1. cesium rubidium palladium chloride (CsRbPdCl6) (F-43m, cubic): LDA+SOC CBM effective mass 0.74 m0
2. MoWSSe3 (Cm, monoclinic): r2SCAN+D3(BJ) (remark: doubtful) CBM effective mass 0.58 m0
3. GeSi2N4 (P2_1/m, monoclinic): rev-vdW-DF2 CBM effective mass 0.42 m0
4. KAgNa2Ti2O6 (C2): PBEsol CBM effective mass 0.63 m0
5. orthorhombic GeS (Pnma): r²SCAN CBM effective mass 0.27 m0
6. indium aluminum oxide (InAlO3) (R3m, rhombohedral): PBE CBM effective mass 0.26 m0
7. 1T-hafnium disulfide, atomically thin sheet, 2L: r2SCAN+D3(BJ) CBM effective mass 0.46 m0
8. SnGeSi2O8 (Immm): PBE CBM effective mass 0.27 m0
9. yttrium indium aluminum nitride (Y2In2AlN5) (Imm2, orthorhombic): PBE CBM effective mass 0.19 m0
10. Ga2Al2SbAs3 (Cmm2, orthorhombic): PBEsol CBM effective mass 0.06 m0
11. RbKPtCl6 (F-43m): PBEsol CBM effective mass 0.66 m0
12. magnesium cadmium zinc oxide (MgCdZn2O4) (P3m1, trigonal): LDA CBM effective mass 0.17 m0